{"compound": "one Al adatom on the Pt(111) surface biaxially compressed by 1.5%", "method": "r2SCAN+rVV10", "remark": "the program warned about an electronic state", "d(ad–Pt), shortest, most stable site [Å]": 2.40, "height above the topmost atom of the clean surface at the most stable adsorption site [Å]": 1.84, "Bader charge at the most stable site [e]": 1.52, "absolute value of the Hirshfeld-projected spin moment on the adatom, most stable site [μ_B]": 0.00, "energy in the hcp hollow less that in the fcc hollow [eV]": -0.024}